| Crystal | Symmetry | Method | E_onset (direct absorption, α = 1/μm) [eV] | Computed absorption edge offset above Eg [eV] | E_onset (direct absorption, α = 10/μm) [eV] | Direct absorption coefficient at 589 nm [per μm] | Ideal PCE at 0.5 μm absorber thickness (direct transitions only) [%] |
|---|---|---|---|---|---|---|---|
| BaCaSe2 | P63/mmc | r2SCAN+rVV10 shifted to the HSE06 gap | 3.36 | 0.76 | 3.51 | 0.00 | 1.4 |
| triclinic Ca₂Cr(PO₄)₂·2H₂O | P-1, no. 2 | r2SCAN+U shifted to the HSE06 gap | 4.43 | 0.06 | 7.61 | 0.00 | 0.0 |
| trigonal SrCeInCl₆ | P-31c, no. 163 | r2SCAN+U shifted to the HSE06 gap | 5.38 | 0.93 | 6.71 | 0.00 | 0.0 |
| tetragonal Rb₂BaFeO₄ | I-4, no. 82 | r2SCAN+U shifted to the HSE06 gap | 3.00 | 0.10 | 3.06 | 0.00 | 4.4 |